Si: silicon with 1 P added and 3 Si removed, in charge state +1, structure 3bdcb6; PBEsol; energy change from the start 0.70 eV